Formula	Space group	Functional	V/N [Å3/atom]
Li2GeSe3	Imm2	PBEsol	23.1